DFT results

gas-phase reaction GaMe2Cl + HF → GaMe2F + HCl | transition-state theory on PBE0-D3(BJ) (remark: not checked against measurements; the saddle lies below the separated products; the reactants first form a complex; the barrier from the reactants' complex may be much higher) | log10 of the rate per molecule in s⁻¹ under 100 Pa of the co-reactant (200 °C) 3.2 | log10 of the rate per molecule in s⁻¹ under 100 Pa of the co-reactant (300 °C) 3.1 | log10 of the rate per molecule in s⁻¹ under 100 Pa of the co-reactant (400 °C) 3.1
Si (space group Fd-3m, cubic), intrinsic-type stacking fault on the (111) plane, ε_zz = −3% (z ∥ plane normal), enthalpy at the corresponding fixed σ_zz | r2SCAN meta-GGA | expansion normal to the fault 0.056 Å
supported Ta_4 cluster on bare TiN(111), Ti-terminated, unreacted with the surface | r²SCAN+rVV10 (remark: this method missed its lab check; the slab's magnetism may be an artefact) | energy of the heaped or upright form less the flat-lying form 1.78 eV
amorphous Al2O3 with 7.2×10¹⁴ OH/cm², reaction O-H* + Ru(EtCp)2 → O-Ru(EtCp)* + EtCpH (Ru(EtCp)2 = bis(ethylcyclopentadienyl)ruthenium) at a full inhibitor layer of aniline (bound by aniline + OH* → C6H6N* + H2O; 4.5 per nm²), less one molecule per cell,, 1.11 nm² slab cell, gas phase at 10 Pa | transition-state theory on r²SCAN+rVV10 (remark: not checked against measurements; a surface atom is drawn up, over an unknown barrier; crowded by its periodic images; from a constrained structure, not a true saddle; one patch of a glass that a learned potential made; the slab has a lower form; with estimated vibrations) | log10 of the prefactor of the reaction from the adsorbed state in s⁻¹ (250 °C) 11.9 | log10 of the rate constant of the reaction from the adsorbed state in s⁻¹ (250 °C) -33.6
perovskite CaTiO3 with 4 Zr for Ti in 8 formula units, one quasi-random cell, stress-free, space group P1, pseudocubic axes a ≤ b ≤ c | DFT (PBEsol) (remark: the same calculation in r2SCAN+rVV10 missed its lab check; the cell is polar, so this may be a frozen ferroelectric's response) | soft-mode frequency along a 64 cm-1 | soft-mode frequency along b 197 cm-1 | soft-mode frequency along c 102 cm-1 | soft-mode share of the ionic permittivity along a 0.52 | soft-mode share of the ionic permittivity along b 0.10 | soft-mode share of the ionic permittivity along c 0.09
180° domain wall of (100) orientation in Hf0.5Zr0.5O2 in its polar orthorhombic Pca2_1 structure, with the tetragonal pattern reversed and the polar layers in register, cations ordered in planes that alternate along c, at -3% biaxial strain across the polar axis | r²SCAN+rVV10 (remark: not checked against measurements) | theoretical band gap (of a single domain, on the supercell's k-mesh) 4.48 eV | theoretical band gap (with the walls, on the supercell's k-mesh) 4.34 eV | valence band edge relative to a single domain's 0.07 eV | conduction band edge relative to a single domain's -0.06 eV
unimolecular decomposition of the free PH cation to H + P⁺ | ωB97M-V//ωB97X-D3(BJ) (remark: not checked against measurements) | dissociation energy at 0 K 3.39 eV
perovskite SrTiO3 with 2 Ta substituting for Ti and 1 Sr vacancy per 8 formula units, zero-stress geometry in P2, lowest-energy atomic arrangement found, axes chosen so that a_pc ≤ b_pc ≤ c_pc | DFT (PBEsol) (remark: not checked against measurements; omits the quantum motion that keeps real SrTiO3 non-polar; includes local shifts around the defects) | mean polar displacement of Ti along a 0.000 Å | mean polar displacement of Ti along b 0.000 Å | mean polar displacement of Ti along c 0.105 Å
dipolar dissociation (DD) channel e⁻ + AlH(OH) → [OH]⁻ + [AlH]⁺ + e⁻ (gas phase) | PBE0-D3(BJ)//ωB97X-D3(BJ) (remark: not checked against measurements) | thermochemical threshold energy at 0 K 10.58 eV
ZrO2 (amorphous) between the (111) faces of two platinum electrodes, Zr atom (bonded to 4 O at 1.93 to 2.14 Å and 2 Pt at 2.78 to 2.93 Å; 2.3 Å into the amorphous ZrO2 from the electrode's outer plane) in a stack | PBEsol ΔSCF on r²SCAN geometries (remark: atoms' shifts narrowly missed their lab check; one small model of the interface; the oxide's binding energies are probably too high) | difference of the Zr 3d binding energy from that of gaseous ZrF4 (the solid's counted from the Fermi level, and the gas's from the vacuum level) -10.30 eV
low-density amorphous InGaZnO4 (5.24 g/cm³), O atom (bonded to 1 In and 2 Ga at 1.86 to 2.03 Å), pristine, quenched model 4 | HSE06 on r²SCAN geometries (remark: such values missed their lab check; a learned potential made the glass) | quadrupole coupling C_Q of ¹⁷O 5.34 MHz
fifth transition state in the aqueous cleavage of the Si-N bond of Si(CH3)(NH2)2-NHSiH3 (a cluster model of SiCN) by HF, 3 further explicit waters, etchant at 1 mol/L, associative path; at this point: H transfer | ωB97M-V/SMD//B3LYP-D4 | Si-N Wiberg bond order (bond to the leaving group) 0.51 | intrinsic atomic orbital charge on the central Si 1.69 e | intrinsic atomic orbital charge on the leaving N -1.03 e
methylated amorphous SiO2 (a model of SiOCH), with 2.8 Si-CH3 and 1.4 OH per nm², reaction O-H* + AlMe2(OiPr) → O-AlMe2* + iPrOH (AlMe2(OiPr) = isopropoxodimethylaluminium), 1.45 nm² cell | rev-vdW-DF2//r²SCAN+rVV10 (remark: not checked against measurements; one patch of a glass that a learned potential made; the slab may have a lower form) | reaction energy (from the separated reactants to the adsorbed products) -1.84 eV | reaction energy (from the separated reactants to the separated products) -0.51 eV | desorption energy of the gaseous product 1.33 eV
β-Si3N4(0001) with 6.0 NH2 and 6.0 NH per nm², band of the antisymmetric N-H stretch of weakly hydrogen-bonded NH2 bonded to Si (one mode per cell) at the reacting site after the step N-H* + SiH3(NiPr2) → N-SiH3* + HNiPr2, 1.5 nm² cell | r²SCAN+rVV10 (remark: not checked against measurements; the product may have lower forms) | infrared intensity (per cell, field normal to the surface) 2.6 km/mol
the reaction Ti(CH3)Cl* → TiCl* + CH3* on Si-terminated C49-TiSi2(021) (axes a < c < b) | r²SCAN+rVV10//rev-vdW-DF2 (remark: this method puts whole depositions too far uphill) | reaction energy (each species adsorbed separately) -0.81 eV
the reaction SiHF* → SiH* + F* on Rh(111) | r²SCAN+rVV10//rev-vdW-DF2 (remark: not checked against measurements; the slab's lower magnetic state isn't used) | reaction energy (each species adsorbed separately) 0.87 eV